{"formula": "platinum palladium germanide PtPdGe2", "sg": "Pmn2_1", "xc": "DFT (PBEsol)", "DOS near E_F (about ±0.2 eV) [states/eV per atom]": 0.256}
{"formula": "yttrium manganese arsenide YMnAs2", "sg": "P4/nmm", "xc": "DFT (PBEsol)", "DOS near E_F (about ±0.2 eV) [states/eV per atom]": 0.442, "spin polarization near the Fermi level [%]": 1.45, "maximum local spin moment [Bohr magnetons]": 1.907}
{"formula": "HfZrSi2", "sg": "P21/m", "case": "(010) surface, 7.6 Å film", "xc": "DFT (PBE)", "DOS near E_F (about ±0.2 eV) [states/eV per atom]": 0.454}
{"formula": "1T-platinum(IV) selenide", "sg": "P-3m1", "xc": "DFT (r2SCAN)", "DOS near E_F (about ±0.2 eV) [states/eV per atom]": 0.191}
{"formula": "bcc elemental iron (001) surface", "case": "8.5 Å thick layer", "xc": "DFT (r2SCAN)", "DOS near E_F (about ±0.2 eV) [states/eV per atom]": 0.578, "spin polarization near the Fermi level [%]": -53.30, "maximum local spin moment [Bohr magnetons]": 3.201}
{"formula": "MnP-type PdSi", "sg": "Pnma", "case": "(001) surface, 6.1 Å film", "xc": "DFT (LDA)", "DOS near E_F (about ±0.2 eV) [states/eV per atom]": 0.460}
{"formula": "FeB-type TiSi", "sg": "Pnma", "case": "(001) surface, 10.0 Å film", "xc": "DFT (PBE)", "DOS near E_F (about ±0.2 eV) [states/eV per atom]": 0.871}
{"formula": "VMnB2", "sg": "Amm2", "xc": "DFT (PBE)", "DOS near E_F (about ±0.2 eV) [states/eV per atom]": 0.641, "average v_F [10⁵ m/s]": 2.775, "spin polarization near the Fermi level [%]": 35.05, "maximum local spin moment [Bohr magnetons]": 1.526}
{"formula": "Ru3Ga intermetallic", "sg": "I4/mmm", "xc": "WC", "DOS near E_F (about ±0.2 eV) [states/eV per atom]": 1.179, "average v_F [10⁵ m/s]": 3.491}
{"formula": "tantalum vanadium carbide Ta2VC3", "case": "(001) slab, approximately 14 Å thick, {110} in cubic notation, with hafnium replacing the outermost tantalum", "xc": "DFT (PBE)", "DOS near E_F (about ±0.2 eV) [states/eV per atom]": 0.470}
{"formula": "HfW intermetallic", "sg": "Cmmm", "case": "(100) surface, 10.0 Å thick layer", "xc": "DFT (LDA)", "DOS near E_F (about ±0.2 eV) [states/eV per atom]": 1.374}
{"formula": "α-AgF2", "sg": "Pbca", "case": "sheet, 2 layers", "xc": "r2SCAN+D3(BJ)", "DOS near E_F (about ±0.2 eV) [states/eV per atom]": 0.488}
{"formula": "TiW4", "sg": "C2/m", "case": "(001) surface, 8.2 Å film", "xc": "PW91", "DOS near E_F (about ±0.2 eV) [states/eV per atom]": 0.973}
{"formula": "L10 TiGa (110) surface", "sg": "P4/mmm", "case": "9.8 Å thick layer", "xc": "revPBE", "DOS near E_F (about ±0.2 eV) [states/eV per atom]": 0.811}
{"formula": "lithium iron iodide LiFeI4", "sg": "C2/m", "case": "two-dimensional crystal, layer count 2", "xc": "vdW-DF2", "DOS near E_F (about ±0.2 eV) [states/eV per atom]": 0.810, "spin polarization near the Fermi level [%]": -13.26, "maximum local spin moment [Bohr magnetons]": 3.548}
{"formula": "Sc2SeTe2", "sg": "R-3m", "xc": "optB88-vdW", "DOS near E_F (about ±0.2 eV) [states/eV per atom]": 0.088}
{"formula": "Pt3NiAl6 intermetallic", "sg": "P3m1", "xc": "DFT (PBE)", "DOS near E_F (about ±0.2 eV) [states/eV per atom]": 0.191}
{"formula": "titanium vanadium oxide TiVO4", "sg": "I-4m2", "case": "(100) surface, 3.7 Å thick layer", "xc": "DFT (PBEsol)", "DOS near E_F (about ±0.2 eV) [states/eV per atom]": 0.555, "spin polarization near the Fermi level [%]": 68.74, "maximum local spin moment [Bohr magnetons]": 0.497}
{"formula": "NiAgAl2 intermetallic", "sg": "C2/m", "case": "(010) surface, 4.3 Å thick layer", "xc": "DFT (PBE)", "DOS near E_F (about ±0.2 eV) [states/eV per atom]": 0.824}
{"formula": "hafnium cobalt nickel silicide HfCoNiSi2", "sg": "I-4m2", "case": "(100) surface, 3.7 Å thick layer", "xc": "RPBE", "DOS near E_F (about ±0.2 eV) [states/eV per atom]": 0.575}
{"formula": "2H-tantalum disulphide", "sg": "P6_3/mmc", "case": "two-dimensional crystal, layer count 1", "xc": "DFT (LDA)", "DOS near E_F (about ±0.2 eV) [states/eV per atom]": 0.728}
{"formula": "LiZn3 intermetallic", "sg": "P6_3/mmc", "case": "(0001) surface, 6.4 Å thick layer", "xc": "PBEsol+D3(BJ)", "DOS near E_F (about ±0.2 eV) [states/eV per atom]": 0.381}
{"formula": "Ge5C", "sg": "P3m1", "case": "(11-20) surface, 5.7 Å film", "xc": "DFT (PBEsol)", "DOS near E_F (about ±0.2 eV) [states/eV per atom]": 0.356}
{"formula": "palladium ditelluride", "case": "(10-10) slab, thickness ~11 Å, S replacing the outermost Te atoms", "xc": "DFT (r2SCAN)", "DOS near E_F (about ±0.2 eV) [states/eV per atom]": 0.420}
{"formula": "TiAl4", "sg": "Immm", "case": "(001) surface, 7.0 Å film", "xc": "WC", "DOS near E_F (about ±0.2 eV) [states/eV per atom]": 1.016}
{"formula": "C54 titanium digermanide (001) surface", "sg": "Fddd", "case": "13.1 Å thick layer", "xc": "optB88-vdW", "DOS near E_F (about ±0.2 eV) [states/eV per atom]": 0.717}
{"formula": "chromium diboride", "case": "(11-20) slab, thickness ~7 Å, V replacing the outermost Cr atoms", "xc": "DFT (PBEsol)", "DOS near E_F (about ±0.2 eV) [states/eV per atom]": 0.665, "spin polarization near the Fermi level [%]": 11.08, "maximum local spin moment [Bohr magnetons]": 0.455}
{"formula": "Cu", "case": "(111) film, about 10 Å thick", "xc": "DFT (PBE)", "DOS near E_F (about ±0.2 eV) [states/eV per atom]": 0.324}
{"formula": "magnesium copper oxide MgCuO2", "sg": "Pmn2_1", "case": "(100) surface, 9.9 Å thick layer", "xc": "DFT (PBEsol)", "DOS near E_F (about ±0.2 eV) [states/eV per atom]": 0.575, "spin polarization near the Fermi level [%]": -56.19, "maximum local spin moment [Bohr magnetons]": 0.577}
{"formula": "zirconium titanium nitride ZrTiN2", "sg": "C2/m", "case": "(100) surface, 20.0 Å thick layer", "xc": "DFT (PBE)", "DOS near E_F (about ±0.2 eV) [states/eV per atom]": 0.399}
{"formula": "titanium niobium aluminum carbide TiNbAlC", "sg": "P-6m2", "case": "(11-20) surface, 4.6 Å thick layer", "xc": "DFT (r2SCAN)", "DOS near E_F (about ±0.2 eV) [states/eV per atom]": 0.587}
{"formula": "titanium molybdenum nitride TiMoN2", "sg": "P-6m2", "case": "(11-20) surface, 7.2 Å thick layer", "xc": "DFT (PBEsol)", "DOS near E_F (about ±0.2 eV) [states/eV per atom]": 0.768}